Calculated properties

With DFT-PBEsol, we obtain for N1 Sc2 Sn1 (space group R-3m) a lowest optical phonon at the zone centre (negative if imaginary) of 98.26 cm⁻¹.
With rVV10, we obtain for LaTlI (space group P-3m1) a lowest optical phonon at the zone centre (negative if imaginary) of 50.03 cm⁻¹.
With PET-MAD-S 1.6 (machine-learned potential), we obtain for Au6 Ba2 Ga1 Zn1 (space group R-3m) a lowest optical phonon at the zone centre (negative if imaginary) of 26.52 cm⁻¹.
With PET-OMat-S (machine-learned potential), we obtain for Pb2Sn2S3Se (space group P4mm) a lowest optical phonon at the zone centre (negative if imaginary) of -63.37 cm⁻¹.